DFT results

ordered Cs0.4K0.6H in No. 12 was studied in r2SCAN+rVV10, where its average Cs Bader charge equals 0.75 e, its average K Bader charge equals 0.78 e and its average H Bader charge equals -0.77 e.
Within r²SCAN, the Fe-Co compound Fe5Co3 in No. 123 is found to have an interband ε_2 at 3 eV of 18 and an interband ε_2 at 5 eV of 4.8.
the La-Sc-Au-Al compound LaSc2Au4Al in No. 166 was studied in r²SCAN, where its La 5d PDOS at E_F (states/eV/La atom) equals 1.13, its La 4f PDOS at E_F (states/eV/La atom) equals 0.083, its Sc 3d PDOS at E_F (states/eV/Sc atom) equals 0.51, its Au 5d PDOS at E_F (states/eV/Au atom) equals 0.075 and its Al 3p PDOS at E_F (states/eV/Al atom) equals 0.28.
the V-Mo-Al compound V6MoAl in No. 200 was studied in r²SCAN, where its volume per atom equals 14 Å³ per atom.
Within r²SCAN, the La-Ti-Ta-Ir compound LaTiTaIr2 in No. 119 is found to have a D(E_F) with spin-orbit interaction of 0.59 per eV per atom and a cohesion energy calculated with SO coupling of 6.56 eV atom⁻¹.
RbNa2MnBr6 in P1 was studied in r2SCAN+U+rVV10, where its number of 4p electrons per rubidium atom in filled states equals 6.0, its occupied Rb 4p band centre relative to the VBM equals -9.40 eV, its number of 3d electrons per manganese atom in filled states equals 5.2, its occupied Mn 3d band centre relative to the VBM equals -3.82 eV, its number of 4p electrons per bromine atom in filled states equals 5.6 and its occupied Br 4p band centre relative to the VBM equals -1.52 eV.
the Ti-Mo-Tc compound Ti2MoTc3 in No. 123 was studied in r²SCAN, where its Ti 3d PDOS at E_F (states/eV/Ti atom) equals 0.35, its Mo 4d PDOS at E_F (states/eV/Mo atom) equals 0.31 and its Tc 4d PDOS at E_F (states/eV/Tc atom) equals 0.79.
the Pd-Ni-Ga compound Pd2NiGa in No. 225 was studied in r²SCAN, where its ħω_p equals 4.42 eV, its root mean square (RMS) electron velocity on the Fermi surface equals 4.06 ×10⁵ m/s and its interconnect figure of merit ρλ equals 10.8 ×10⁻¹⁶ Ω m².
Within r²SCAN, Cu2SbTe in No. 187 is found to have an optical absorption per unit volume of a small spherical particle in water between 400 and 700 nm of 24 μm²/μm³ and an optical absorption per unit volume of a small spherical particle in water between 700 and 1350 nm of 2.8 μm²/μm³.
Within r2SCAN+rVV10, C5H6O6U in No. 14 is found to have a m*_DOS (electrons) of 36 m₀, an effective density of states in the conduction band at room temperature of 5.5e+21 cm⁻³, an energy separation to the next conduction band of 0.00 eV, a hole effective mass m_p* of 20 m₀, an in-plane hole mass of 14 m₀ and a DOS effective mass m*_DOS (holes) of 16 m₀.
Within r²SCAN, SrRhPdGa2 in I-4m2 is found to have an interband ε_2 at 0.5 eV of 28, an interband ε_2 at 0.75 eV of 32, an interband ε_2 at 1 eV of 31, an interband ε_2 at 1.25 eV of 21, an interband ε_2 at 1.5 eV of 23 and an interband ε_2 at 2 eV of 19.
FrSbCl6 in No. 15 was studied in r2SCAN+rVV10, where its average Fr Bader charge equals 0.90 e, its average Sb Bader charge equals 2.36 e and its average Cl Bader charge equals -0.54 e.